formula & space group & theory & result & experiment \\
\hline
IrCs3O5 & I4/mcm & r²SCAN & mass density 5.27 g/cc; cohesive energy of the solid 3.70 eV atom⁻¹ & - \\
GaTi4 & I4/m & r²SCAN & mass density 5.23 g/cc; decomposition energy ΔE_d (compound minus competing phases) 35 meV per atom; cohesive energy of the solid 4.56 eV atom⁻¹; Fermi-level density of states 0.87 per eV per atom & - \\
NiBaO2 & I-42d & r²SCAN+U & E_form -1.9 eV atom⁻¹ & - \\
NiICl & R3m & r²SCAN+rVV10 & mass density 5.02 g/cc; cohesive energy of the solid 3.22 eV atom⁻¹ & - \\
V3NbO6 & R3 & r²SCAN+U & theoretical E_gap 0.5 eV & - \\
PBr3 & Pnma & HSE & theoretical direct gap E_g^dir 4.18 eV & - \\
BiThGeTaO8 & I-4 & HSE & theoretical E_gap 5.0 eV & - \\
AlBa2LiO4 & Cmc2_1 & GGA-PBE & mass density 5.02 g/cc; cohesive energy of the solid 5.30 eV atom⁻¹ & - \\
Sn2Cs2Se2S3 & C2/c & r²SCAN+rVV10 & E_form -0.9 eV atom⁻¹ & - \\
MnFe4Co2 & R-3m & r²SCAN & theoretical E_gap 0.0 eV & - \\
ZrHfBa2O6 & R-3m & r²SCAN & mass density 7.22 g/cc; decomposition energy ΔE_d (compound minus competing phases) 0 meV per atom; cohesive energy of the solid 6.94 eV atom⁻¹ & - \\
Be2TlLiS4 & I-4 & r²SCAN+rVV10 & mass density 4.10 g/cc; decomposition energy ΔE_d (compound minus competing phases) 21 meV per atom; cohesive energy of the solid 3.98 eV atom⁻¹ & - \\
Fe2Sr3O5 & Immm & HSE06+D3 & theoretical E_gap 2.1 eV & - \\
Ir5Sc3B2 & P4/mbm & r²SCAN & volume 14 Å³ per atom & - \\
HfMn6Be6 & C2/m & r²SCAN & E_form -0.1 eV atom⁻¹ & - \\
MnP2O7 & P2_1 & r²SCAN & largest atom-resolved magnetic moment 2.46 μB; saturation magnetization 0.00 T; FM stabilisation energy against the most favourable competing order -5 meV per magnetic atom & - \\
CoBa3H5 & I4/mcm & r²SCAN & largest atom-resolved magnetic moment 0.83 μB; saturation magnetization 0.00 T; FM stabilisation energy against the most favourable competing order -25.8 meV per magnetic atom & - \\
LiGaO2 & P3221 & r²SCAN & theoretical E_gap 3.8 eV & LiGaO2 (Pna21): band gap 5.2 eV \\
MoKO3 & Pm-3m & HSE & E_form -2.0 eV atom⁻¹ & - \\
Ba2AuN & P63/mmc & r²SCAN+rVV10, harmonic & min. optical phonon freq. at Γ (DFT-r2SCAN, neg. if imag.) 35 cm⁻¹; max. phonon frequency at q = 0 (r2SCAN, without NAC) 397 cm⁻¹; r2SCAN frequency of the softest cell-doubling mode (imaginary shown as negative) 19 cm⁻¹; largest imaginary phonon frequency (r2SCAN, given as negative, 0 if none) 0 cm⁻¹; highest frequency in the r²SCAN phonon dispersion 398 cm⁻¹; phonon DOS centroid (r2SCAN) 116 cm⁻¹ & - \\
AuLiF4 & C2/c & HSE & theoretical E_gap 4.3 eV & - \\
Nb2NaSe3S & P3m1 & r²SCAN+rVV10 & E_form -1.2 eV atom⁻¹ & - \\
Cr2SbO6 & P-31c & r²SCAN & E_form -1.9 eV atom⁻¹ & - \\
AgSbSe2 & P-3m1 & HSEsol & theoretical direct gap E_g^dir 0.79 eV; mass density 6.90 g/cc; decomposition energy ΔE_d (compound minus competing phases) 54 meV per atom & AgSbSe2 (halite, Fm-3m): density 6.6 g/cm³ \\